First-principles data

Calculations on Ta2AuSi (space group P4/mmm) with HSE06 hybrid DFT yield a lowest optical phonon frequency at Γ (imaginary shown as negative) of 92.48 cm^-1.
Calculations on AgBiF4 (space group I41/amd, #141) with PBEsol+D3 yield a lowest optical phonon frequency at Γ (imaginary shown as negative) of 80.98 cm^-1.
Calculations on Cu4MnSe4 (space group I-42m, #121) with PET-OMat-S (machine-learned potential) yield a lowest optical phonon frequency at Γ (imaginary shown as negative) of 63.13 cm^-1.
With HSE06 hybrid DFT, we obtain for WO3 (space group Pbcn) (+1% uniaxial strain along [100]) a lowest optical phonon frequency at Γ (imaginary shown as negative) of 43.04 cm^-1.